{"formula": "β-Si3N4(0001) with 6.0 NH2 and 6.0 NH per nm²", "case": "N atom (in C7H14HfN3; bonded to H, N and Hf; accepting an H bond from N) of the adsorbed product of the step N-Hf(C5H5)(NMe2)2* + N2H4 → N-Hf(C5H5)(NMe2)(NHNH2)* + HNMe2 (earlier: HfCp(NMe2)3 binds at N-H and loses NMe2 as HNMe2), coverage 0.67 per nm²", "xc": "r2SCAN+rVV10", "remark": "the product may have lower forms", "bond length N-H [Å]": 1.01, "bond length N-N [Å]": 1.43, "bond length N-Hf [Å]": 2.07, "hydrogen-bond length from H to its acceptor (accepted from N) [Å]": 2.27, "height above the adsorbate-free surface's top heavy atom [Å]": 2.6}